DFT results

We ran DFT (PBE) on a (10-10) film of ZnTe (about 11 Å thick, with O for the outermost Te) and found that its E_vac − E_VBM is 5.00 eV. We ran PBE0@PBE on the (11-20) surface of ZnHgSSe [R3m] (6.1 Å film) and found that its E_vac − E_VBM is 6.67 eV. We ran DFT (PBEsol) on the (10-10) surface of CsInI2 [P-3m1] (9.0 Å film) and found that its E_vac − E_VBM is 5.23 eV. When the (110) surface of Sn [Ia-3] (5.6 Å film, hydrogen-capped) is calculated with DFT (PBEsol), the E_vac − E_VBM is 4.79 eV. When a (11-20) slab of hexagonal GaP (t_film = 3.9 Å) is calculated with MS2, the E_vac − E_VBM is 6.01 eV. As measured, GaP (F-43m) has an ionisation energy of 5.86 eV. We ran HSE06@PBE on a (11-20) slab of CuPt-ordered GaP0.5As0.5 (t_film = 4.0 Å) and found that its E_vac − E_VBM is 5.83 eV. We ran SCAN on the (010) surface of cotunnite-type CaH2 [Pnma] (8.8 Å film) and found that its E_vac − E_VBM is 4.70 eV. We ran DFT (PBEsol) on the (11-20) surface of GaAlSb2 [R3m] (8.7 Å film) and found that its E_vac − E_VBM is 4.73 eV. When the (10-10) surface of Sc2GaN3 [P-3m1] (8.1 Å film) is calculated with rev-vdW-DF2, the E_vac − E_VBM is 4.48 eV. We ran r2SCAN+D3(BJ)-ATM on a (100) slab of orthorhombic GeMgN2 (t_film = 11.0 Å) and found that its E_vac − E_VBM is 4.99 eV. When the (100) surface of TiSiO4 [Pmn21] (4.2 Å film) is calculated with DFT (PBEsol), the E_vac − E_VBM is 6.60 eV. When a freestanding sheet of ordered Hf0.5Zr0.5SeS is calculated with DFT (PBE), the E_vac − E_VBM is 5.70 eV. When a (110) slab of Ge2N2O [Cmc21] (t_film = 19.7 Å) is calculated with PBE0@PBE, the E_vac − E_VBM is 7.90 eV. When the (11-20) surface of Be2BiI [P3m1] (10.3 Å film) is calculated with DFT (PBEsol) (remark: doubtful: the cells may differ in a second way, such as a distortion that only some of them made, so their differences needn't come from the stated change), the E_vac − E_VBM is 4.65 eV. When the (010) surface of Ba2LaNbO6 [C2/m] (9.2 Å film) is calculated with AM05, the E_vac − E_VBM is 4.76 eV. We ran PBE+D3(BJ) on a freestanding sheet of ordered W0.5Mo0.5Se2 [C2/m] (2 layers thick) and found that its E_vac − E_VBM is 5.00 eV.